GGA-PBE predicts that the WRu (11-20) surface (space group No. 166) (5.5-Å-thick slab) has a density of states within about 0.2 eV of the Fermi energy of 1.123 states/eV per atom.
LDA gives the Mn (3 1 1) surface (space group No. 225) (13.6-Å-thick slab) (remark: doubtful) a density of states within about 0.2 eV of the Fermi energy of 1.484 states/eV per atom.
LDA predicts that the Si3C (11-20) surface (space group No. 160) (4.9-Å-thick slab) has a density of states within about 0.2 eV of the Fermi energy of 0.352 states/eV per atom.
GGA-PBEsol predicts that ordered FeSe0.5Te0.5 (space group No. 59) has a density of states within about 0.2 eV of the Fermi energy of 0.999 states/eV per atom and a maximum local spin moment of 1.611 Bohr magnetons.